DFT results

Q: What does DFT (r2SCAN) give for 2D α-In2Se3-like AlInS2Se with the bottom-to-top atomic sequence S-Al-Se-In-S (polar form = fourfold metal below, reversed form = fourfold metal above, evaluated at the polar form's lattice) (remark: not checked against measurements)?
A: The energy relative to the polar phase is 153.00 meV per 5-atom cell and the electrostatic potential jump across the slab, top minus bottom vacuum is 1.565 V.

Q: What does DFT-LDA give for 1L In2S2Se (α-In2Se3 prototype, bottom→top S-In-Se-In-S) (in a form with sixfold metals and the middle anion off-centre, on the polar form's lattice) (remark: not checked against measurements)?
A: The energy relative to the polar phase is -103.26 meV per 5-atom cell.

Q: What does r2SCAN+rVV10 give for an α-In2Se3-type monolayer of Al2SeTe2 (Se-Al-Te-Al-Te from the bottom) (also polar but AbBaC-stacked, relaxed at its own lattice parameter, the polar form meaning the one with its fourfold metal underneath) (remark: not checked against measurements)?
A: The energy relative to the polar phase is -9.51 meV per 5-atom cell.

Q: What does r2SCAN+rVV10 give for a single layer of In2O3 adopting an α-In2Se3-type lattice (in a form with sixfold metals and the middle anion centred (AbCaB), on its own relaxed lattice) (remark: not checked against measurements; the polar form has no barrier to reversal)?
A: The energy relative to the polar phase is -398.21 meV per 5-atom cell.

Task: estimate the DFT (r2SCAN) result for an α-In2Se3-type monolayer of AlInSSe2 (Se-Al-S-In-Se from the bottom) (the polar form is the one with its fourfold metal below, in a form with sixfold metals and the middle anion centred (AbCaB), on the polar form's lattice) (remark: not checked against measurements).
Answer: energy relative to the polar phase 621.70 meV per 5-atom cell

Q: What does HSE06 on r2SCAN+rVV10 geometries give for an α-In2Se3-type monolayer of AlInSe3 (Se-Al-Se-In-Se from the bottom) (polar form = fourfold metal below, reversed form = fourfold metal above, evaluated at the polar form's lattice) (remark: not checked against measurements)?
A: The energy relative to the polar phase is 109.50 meV per 5-atom cell and the electrostatic potential jump across the slab, top minus bottom vacuum is 1.609 V.

Q: What does DFT (r2SCAN) give for 1L In2SSe2 (α-In2Se3 prototype, bottom→top Se-In-S-In-Se) (in a form that is polar, but stacked as AbBaC, on its own relaxed lattice) (remark: not checked against measurements)?
A: The energy relative to the polar phase is 7.32 meV per 5-atom cell.

Q: What does DFT (PBEsol) give for an α-In2Se3-type monolayer of GaInS3 (S-Ga-S-In-S from the bottom) (AbBaC polar variant clamped to the reference lattice, the reference being the polar form with tetrahedral metal at the bottom) (remark: not checked against measurements)?
A: The energy relative to the polar phase is 4.13 meV per 5-atom cell.

Q: What does r2SCAN+rVV10 give for 1L Al2SSe2 (α-In2Se3 prototype, bottom→top Se-Al-S-Al-Se) (in a form with both metals fourfold, on its own relaxed lattice) (remark: not checked against measurements)?
A: The energy relative to the polar phase is 195.65 meV per 5-atom cell.

Task: estimate the r2SCAN+rVV10 result for an α-In2Se3-type monolayer of GaInTe3 (Te-Ga-Te-In-Te from the bottom) (the polar form is the one with its fourfold metal below, in a form with the polarity reversed, on its own relaxed lattice) (remark: not checked against measurements; the gap closes away from the polar form, so it's sensitive to the k-mesh).
Answer: energy relative to the polar phase 374.07 meV per 5-atom cell

Q: What does DFT-LDA give for 2D α-In2Se3-like GaInS2Se with the bottom-to-top atomic sequence S-Ga-Se-In-S (relative to the polar form with its fourfold metal at the bottom, AbCaB form (both metals sixfold, middle anion centred), on the polar lattice) (remark: not checked against measurements)?
A: The energy relative to the polar phase is 239.34 meV per 5-atom cell.

Task: estimate the r2SCAN+rVV10 result for an α-In2Se3-type monolayer of Ga2S2Se (S-Ga-S-Ga-Se from the bottom) (also polar but AbBaC-stacked, relaxed at its own lattice parameter, the polar form meaning the one with its fourfold metal underneath) (remark: not checked against measurements).
Answer: energy relative to the polar phase 7.86 meV per 5-atom cell

Q: What does DFT (r2SCAN) give for 2D α-In2Se3-like GaInSe2Te with the bottom-to-top atomic sequence Se-Ga-Te-In-Se (relative to the polar form with its fourfold metal at the bottom, AbCaB form (both metals sixfold, middle anion centred), on the polar lattice) (remark: not checked against measurements; rough, as the gap is nearly or fully closed; the gap closes away from the polar form, so it's sensitive to the k-mesh)?
A: The energy relative to the polar phase is 343.54 meV per 5-atom cell.

Task: estimate the DFT (PBEsol) result for an α-In2Se3-type monolayer of Al2S2Se (S-Al-S-Al-Se from the bottom) (relative to the polar form with its fourfold metal at the bottom, AbCaB form (both metals sixfold, middle anion centred), on the polar lattice) (remark: not checked against measurements).
Answer: energy relative to the polar phase 208.21 meV per 5-atom cell